Calculated properties

Within HSE06@PBE, a 2D form of Bi2SeTe2 (R3m, no. 160) (1 layer thick) is found to have a calculated electronic band gap of 1.6 eV. In the lab, Bi2SeTe2 (R-3m) shows a band gap of 0.3 eV (n-type).